First-principles data

At the r2SCAN level, La$_{3}$BiO$_{6}$ [No. 6] shows a formation enthalpy of -3.1 eV per atom.
According to r2SCAN, BaGd$_{2}$O$_{4}$ [No. 227] has a formation enthalpy of -3.5 eV per atom.
At the r2SCAN+U level, Be$_{2}$NiFeO$_{4}$ [No. 164] shows a formation enthalpy of -2.0 eV per atom.
According to r2SCAN, rock-salt ThN [Fm-3m] has a formation enthalpy of -1.7 eV per atom. Experimentally, ThN (Fm-3m) has a formation enthalpy of -391.2 kJ/mol (298 K).
At the r2SCAN level, CsAg$_{3}$S$_{2}$ [No. 166] shows a formation enthalpy of -0.5 eV per atom.
According to HSE06, MnBO3 [R-3] has a formation enthalpy of -2.2 eV per atom.
At the r2SCAN level, Li$_{2}$MgCl$_{4}$ [No. 74] shows a formation enthalpy of -2.1 eV per atom.
At the r2SCAN level, Li$_{2}$PdF$_{5}$ [No. 87] shows a formation enthalpy of -2.2 eV per atom.
According to r2SCAN+D4, thorium nitride chloride (ThNCl) [No. 129] has a formation enthalpy of -2.5 eV per atom.
At the r2SCAN+U level, Na$_{2}$FeO$_{3}$ [No. 36] shows a formation enthalpy of -1.6 eV per atom.
At the r2SCAN+U level, MnPd2F6 [P21] shows a formation enthalpy of -1.9 eV per atom.
At the r2SCAN+rVV10 level, PbC$_{6}$ClF [No. 1] shows a formation enthalpy of -0.6 eV per atom.